Computed values

According to r2SCAN+D3(BJ)-ATM, arsenic at the sulfur position (site 2 of 2) in Zr<sub>3</sub>S<sub>2</sub>Se<sub>4</sub> in R3, no. 146 (1 in every 8 substituted) (remark: doubtful) has an energy of substitution of 2.76 eV. According to PBEsol, Rh2O3(II)-type Al<sub>2</sub>O<sub>3</sub> has a cell length a of 7.050 angstrom, a b-axis length of 4.830 angstrom, a lattice constant c of 4.966 angstrom, a D<sub>calc</sub> of 4.005 g/cm3, an avg. NN distance r<sub>NN</sub> of 1.871 angstrom and a shortest interatomic distance of 1.863 angstrom. Experimentally, Al2O3 (phase not stated) has a density of 3.97 g/cm³ (298 K, fiber). At the PBEsol level, rock-salt TiN shows a density of states N(E) averaged over approximately E<sub>F</sub> ± 0.2 eV of 0.403 states/eV per atom and an average electron speed at the Fermi level of 7.327 10⁵ m/s. At the SevenNet-0 (machine-learned potential) level, wurtzite BeTe in P6<sub>3</sub>mc, no. 186 shows a cell volume per atom of 22.8 A^3/atom. At the r2SCAN+rVV10 level, a neutral vacant germanium site (site 3 of 4) in ordered Sn<sub>0.375</sub>Ge<sub>0.625</sub> in Amm2, no. 38 (32-atom supercell, Ge-rich conditions) (remark: doubtful: it includes the strain energy of another functional's geometry) shows a formation energy E<sub>f</sub> of 2.33 eV. At the PBE level, the (111) surface plane of CaF2-type NiSi<sub>2</sub> (d<sub>slab</sub> = 9.3 Å) shows a density of states N(E) averaged over approximately E<sub>F</sub> ± 0.2 eV of 0.338 states/eV per atom. According to PBE, SnGe3Si3 in Imm2 has a cell length a of 4.065 angstrom, a b-axis length of 4.069 angstrom and a lattice constant c of 40.30 angstrom. According to HSE06, a neutral vacant tellurium site (next to 1 Hf and 5 Te) in HfTe<sub>5</sub> in Cmcm, no. 63 (36-atom supercell) (remark: doubtful) has a total spin moment m<sub>s</sub> of the cell of 0.000 μB. According to MACE-MPA-0+D3(BJ) (machine-learned potential), a two-dimensional crystal of ordered In<sub>0.5</sub>Ga<sub>0.5</sub>Se in Pmn2<sub>1</sub>, no. 31 (number of layers: 1) has a ΔH<sub>f</sub> of -0.49 eV atom⁻¹. At the HSE06@PBE level, the neutral tellurium self-interstitial in MgTe in Cmc2<sub>1</sub>, no. 36 (biaxially strained by +1.5% in the (10-10) plane, cell of 32 atoms) shows a calculated largest E<sub>g</sub> near the Fermi energy of 2.527 eV and a calculated highest occupied to lowest unoccupied eigenvalue gap of 2.527 eV. Experimentally, undoped MgTe (phase not stated) has a band gap of 3.49 eV. According to LDA (VWN), a sheet of Janus PtSSe in P3m1 (4 layers) (remark: doubtful) has a density of states N(E) averaged over approximately E<sub>F</sub> ± 0.2 eV of 0.170 states/eV per atom. According to PBEsol, CoRu<sub>2</sub>Al<sub>3</sub> in P-3m1, no. 164 has a calculated bandgap energy of 0.00 eV. At the GLLB-SC level, a neutral sulfur-on-molybdenum antisite (site 3 of 3) in ordered W<sub>0.25</sub>Mo<sub>0.75</sub>S<sub>2</sub> in Pmm2, no. 25 (24-atom supercell) shows a calculated largest E<sub>g</sub> near the Fermi energy of 0.399 eV and a calculated highest occupied to lowest unoccupied eigenvalue gap of 0.258 eV. At the PBE+D3(BJ) level, a two-dimensional crystal of Pt<sub>3</sub>S<sub>2</sub>Se<sub>4</sub> in C2/m, no. 12 (number of layers: 1) shows an EA of 4.34 eV. At the PBE+D3(BJ) level, carbon at the nitrogen position (site 4 of 6) in In<sub>3</sub>GaAl<sub>2</sub>N<sub>6</sub> in P3m1, no. 156 (1 in every 18 substituted) (remark: doubtful) shows a total spin moment m<sub>s</sub> of the cell of 0.120 μB and a maximum local spin moment of 0.030 μB. At the HSE06@PBE level, AlBN2 in P-4m2 shows a calculated largest E<sub>g</sub> near the Fermi energy of 4.446 eV and a calculated highest occupied to lowest unoccupied eigenvalue gap of 4.446 eV. According to PBEsol, the (10-11) surface of GeSb2Te4 in R-3m (3.7 Å film) has a specific surface energy of 0.43 J m⁻². According to LDA, Sn substituting for Ga in β-HGaO2 in Pmn21 (1 in 8) (remark: doubtful: it includes the strain energy of another functional's geometry) has an energy of substitution of 3.00 eV. At the r²SCAN level, boron at the carbon position in TiNbC<sub>2</sub> in R-3m, no. 166 (1 in every 14 substituted) shows an energy of substitution of 0.57 eV. At the r²SCAN level, the (0001) surface plane of C40 WSi<sub>2</sub> (d<sub>slab</sub> = 8.9 Å) shows a calculated bandgap energy of 0.00 eV. Measurements on WSi2 (hexagonal, P6222) find a band gap of 0.4 eV (film, thermal gap from intrinsic region above 800 K, metastable phase, sheet resistivity vs temperature). At the PW91 level, the (110) surface of rock-salt MnO in Fm-3m (9.4 Å film) (remark: not the ground state) shows a work function of 3.52 eV. At the PET-OMat-S (machine-learned potential) level, phosphorus at the sulfur position (next to 3 Ge) in ordered Sn<sub>0.5</sub>Ge<sub>0.5</sub>S<sub>2</sub> in P-3m1, no. 164 (1 in every 16 substituted) (remark: doubtful: it includes the strain energy of another functional's geometry) shows an energy of substitution of 1.64 eV. According to r²SCAN, ZrTa3Si2Ge2 in Fmmm (remark: doubtful: it includes the strain energy of another functional's geometry) has a ΔH<sub>f</sub> of -0.22 eV atom⁻¹. At the PBEsol level, Sr<sub>4</sub>Al<sub>3</sub>GaSi<sub>4</sub>H<sub>4</sub> in P3m1, no. 156 shows a SrAlSiH–SrGaSiH mixing energy (P3m1 endmembers as reference) of 1.438 meV per atom. At the r2SCAN+D3(BJ) level, TiPt3SSe7 in Pm shows a cell length a of 6.246 angstrom, a b-axis length of 3.652 angstrom, a lattice constant c of 11.25 angstrom and a β angle of the conventional unit cell of 90.39 °. At the PET-OMat-S (machine-learned potential) level, Cu<sub>3</sub>TaS<sub>2</sub>Te<sub>2</sub> in Cmm2, no. 35 shows a cell volume per atom of 23.9 A^3/atom. According to r²SCAN, SnSi<sub>2</sub>Ge<sub>3</sub> in Imm2, no. 44 has a cell length a of 4.047 angstrom, a b-axis length of 12.14 angstrom, a lattice constant c of 5.737 angstrom, a D<sub>calc</sub> of 4.629 g/cm3, an avg. NN distance r<sub>NN</sub> of 2.432 angstrom and a minimum pair distance r<sub>min</sub> (H atoms omitted) of 2.397 angstrom. According to PBE, the (100) surface plane of RhIrO<sub>4</sub> in Cmmm, no. 65 (d<sub>slab</sub> = 12.8 Å) has a specific surface energy of 1.52 J m⁻². According to PBE+D3(BJ), a sheet of In5GaSe6 in Cm (2 layers) has a cleavage energy of 0.31 J m⁻². According to PET-OMat-S (machine-learned potential), VGaSb in P3112 has an elastic tensor component C<sub>44</sub> of 76.05 GPa. At the r2SCAN+rVV10 level, a neutral vacant indium site in pyrochlore In<sub>2</sub>Ge<sub>2</sub>O<sub>7</sub> (44-atom supercell) shows a calculated highest occupied to lowest unoccupied eigenvalue gap of 0.000 eV. According to HSE06+D3(BJ)-ATM, ordered NbBr<sub>1.5</sub>Cl<sub>2.5</sub> in P1, no. 1 (remark: doubtful: it includes the strain energy of another functional's geometry) has a NbCl<sub>4</sub>–NbBr<sub>4</sub> mixing energy (C2/m endmembers as reference) of 16.46 meV per atom.